First-principles data

Compound & Symmetry & Case & Method & Result \\
\hline
ordered Zr$_{0.5}$Ti$_{0.5}$H & Pmmm, No. 47 & - & GGA-PBEsol & lattice constant a 3.025 Å; lattice constant b 3.105 Å; lattice constant c 4.770 Å \\
Na4BaN2 & Fddd & - & GGA-PBE & lattice constant a 6.462 Å; lattice constant b 6.464 Å; lattice constant c 30.09 Å \\
Ga$_3$ScAl$_2$N$_6$ & P31m, No. 157 & lead atom occupying a gallium lattice site, doped with 16.7% lead & GGA-PBE & lattice constant a 5.720 Å; lattice constant c 5.247 Å; mean distance from the doped site to its 4 nearest neighbours 2.315 Å; change in volume per atom 4.945 % \\
NbTiSiGe & Pmmm & - & GGA-PBE & lattice constant a 3.619 Å; lattice constant b 4.655 Å; lattice constant c 7.580 Å \\
Ni2SeTe & R3m & - & PBE+D3(BJ) & lattice constant a 3.724 Å; lattice constant c 18.62 Å; density 7.219 g/cm³; mean distance to the nearest neighbour 2.364 Å; mean spacing of the layers 6.205 Å \\
ZrMoS$_4$ & Pmma, No. 51 & - & PBE+D3(BJ) & lattice constant a 11.79 Å; lattice constant b 3.311 Å; lattice constant c 5.855 Å \\
CsKPtCl$_3$Br$_3$ & R3m, No. 160 & - & GGA-PBE & lattice constant a 7.484 Å; lattice constant c 18.52 Å; density 3.954 g/cm³; mean distance to the nearest neighbour 2.684 Å; shortest distance between two atoms 2.367 Å \\
CaGa$_2$Sb$_2$ & R-3m, No. 166 & - & GGA-PBE & lattice constant a 4.350 Å; lattice constant c 26.37 Å; density 4.877 g/cm³; mean distance to the nearest neighbour 2.739 Å; shortest distance between two atoms 2.484 Å \\